First-principles data

We ran transition-state theory on r2SCAN+rVV10 on (1,3-cyclohexadiene)(p-cymene)ruthenium adsorbed on β-Si3N4(0001) with 6.0 OH and 6.0 NH per nm² (1.50 nm² cell) (remark: not checked against measurements; the slab has a lower form) and found that its activation energy for molecular desorption from the Arrhenius equation at 250 °C is 0.75 eV, its log10(ν_des / s⁻¹) for desorption of the intact molecule at 250 °C is 18.6, its log10 of the rate constant for non-dissociative desorption in s⁻¹ at 150 °C is 9.6, its log10 of the rate constant for non-dissociative desorption in s⁻¹ at 250 °C is 11.3 and its log10 of the rate constant for non-dissociative desorption in s⁻¹ at 350 °C is 12.5.

We ran transition-state theory on RPBE with r2SCAN+rVV10's prefactor on an isolated Ru adatom at the A step of stepped Cu(111) (square microfacet) (remark: the same calculation in r2SCAN+rVV10 missed its lab check on barriers; the adatom is metastable, as it's lower once it enters or rearranges the surface; the prefactor is assumed, and may be tenfold off; only a scale, as the barrier is under 3 kT) and found that its exchange-mediated step-descent rate per path, 100 °C is 1.3e+11 s⁻¹, its exchange-mediated step-descent rate per path, 250 °C is 2.6e+11 s⁻¹ and its exchange-mediated step-descent rate per path, 400 °C is 3.8e+11 s⁻¹.

When a stack of two MoSSe monolayers with opposing dipoles (Se-Mo-S/S-Mo-Se) in the AbA BcB arrangement (sites lettered from the bottom, anions in capitals) is calculated with r2SCAN+rVV10 (remark: not checked against measurements), the net number of electrons transferred per unit area from the lower layer to the upper layer is 2.11 ×10¹² cm⁻².

We ran scalar-relativistic CCSD(T) on an isolated pair of neutral Al and Hg atoms (lowest electronic state found, classical scattering by the repulsive part of the potential, by centre-of-mass energy) (remark: not checked against measurements) and found that its momentum-transfer cross section at 100 eV is 4.11 Å² and its momentum-transfer cross section at 300 eV is 2.53 Å².

When a Ga atom (bonded to 5 O; to 4 O without the defect; 2.42 Å from the defect) at interstitial H (charge -1; as a hydroxyl; nearest metals Ga at 2.2 Å, Zn at 2.4 Å, Ga at 2.4 Å, In at 2.9 Å and Ga at 3.0 Å) in amorphous InGaZnO4 (a-InGaZnO4) is calculated with HSE06 on r2SCAN geometries (remark: such values missed their lab check; a learned potential made the glass; metals trap two of the electrons, and in HSE06 such forms are almost never as stable as charge +1; includes a lasting rearrangement of the glass), the ⁷¹Ga quadrupole coupling constant (C_Q) is -8.9 MHz.

When the reaction Si-CH3 + H2O → Si-OH + CH4 of one molecule with one Si-CH3 bond in organosilicate glass (SiCOH) with one methyl group to three Si (modelled as Si30C10O55H30) (at one 1.83 Å bond picked as typical, with the attacked Si bonded to O at 1.61, O at 1.63, O at 1.65 and C at 1.83 Å, and the leaving C to 3 H and 1 Si at angles of 110°, 111° and 112° to the bond) is calculated with PBE0-D3(BJ) on r2SCAN+rVV10 geometries (remark: barely checked against measurements; the glass is a bond-switching model; probably about 0.2 eV too low, to judge by coupled cluster on molecules), the energy of the transition state with respect to the separated reactants (free molecule and glass) is 1.87 eV and the activation energy relative to the molecule's lowest-energy state next to the bond is 2.29 eV.

We ran r2SCAN with semicore states on a Ga atom (bonded to 4 O at 1.78 to 1.92 Å) in amorphous 4:2:3 indium-gallium-zinc oxide (defect-free, quenched sample 4) (remark: such values missed their lab check; a learned potential made the glass) and found that its ⁷¹Ga quadrupole coupling constant (C_Q) is -27.2 MHz.

We ran ωB97X-D3(BJ) on gaseous As(SiH3)3 (name: tris(silyl)arsine) and found that its As(center)–Si(ligand) distance is 2.333 Å and its angle Si-As-Si is 91 °.

We ran PBEsol + dilute-defect thermodynamics on Ca_Al in cubic Al2Ca in Fd-3m (remark: not checked against measurements) and found that its low-T effective defect formation energy, E_f^eff, for the on-stoichiometry crystal is 1.70 eV.

We ran rev-vdW-DF2//r2SCAN+rVV10 on initially bare Rh(111), after adsorbing 5.4 H per nm² (0.75 nm² cell) (remark: its electronic state is in doubt; r2SCAN+rVV10 missed its lab check on level shifts; r2SCAN+rVV10's magnetism here may be an artefact) and found that its electronic work function is 5.50 eV and its work function shift with respect to the unmodified surface is 0.05 eV.

We ran rev-vdW-DF2 on the reaction Ta(CH3C(CH2)CH3)Br4* → TaBr4* + CH3C(CH2)CH3* on Al-terminated Al3Ta(110) (remark: this method missed its lab check) and found that its activation energy from the adsorbed reactant is 0.40 eV.

When the gas-phase reaction LaCp2(OtBu) → LaCp2 + OtBu is calculated with r2SCAN-D4//PBE0-D3(BJ) (remark: not checked against measurements), the BDE_298 is 454.8 kJ mol⁻¹.

We ran ωB97M-V//ωB97X-D3(BJ) on the gas-phase dissociation 2-C5F8⁺ → CF3CFCCCF3⁺ + F (parent molecule: octafluoro-2-pentyne) (remark: not checked against measurements) and found that its dissociation energy at 0 K is 2.04 eV.

When Mg substituting for one Mo atom at a depth of 5.0 Å in Si-terminated tetragonal MoSi2(112) is calculated with r2SCAN+rVV10 on rescaled rev-vdW-DF2 geometries (remark: the same calculation in rev-vdW-DF2 missed its lab check on pure metals), the Mg-for-Mo substitution energy vs. solid magnesium and molybdenum is 3.24 eV.

We ran r2SCAN on a Zn atom (bonded to 4 O; 3.78 Å from the defect) at an O vacancy (charge +2; the missing O was bonded to 2 In and 1 Zn; nearest metals Zn at 2.2 Å, In at 2.3 Å, In at 2.7 Å, Zn at 3.2 Å and In at 3.3 Å) in amorphous 5:1:3 indium-gallium-zinc oxide (remark: such values missed their lab check; a learned potential made the glass) and found that its electric quadrupole interaction constant C_Q(⁶⁷Zn) is 20.8 MHz and its asymmetry η_Q of the quadrupole coupling tensor is 0.76.

When an ordered monolayer of the carboxylic acid C7H6O2 (R-COOH → RCOO* + ½ H2, R = phenyl) on Mo(110) (clean surface) (4.77 molecules per nm², 2 per cell) is calculated with optB88-vdW on rev-vdW-DF2 geometries (remark: not checked against measurements; a carboxylate has bent over, and binds through its carbon too), the energy of reaction per attached molecule starting from the unfunctionalised substrate and the gas (negative if downhill) is -2.72 eV.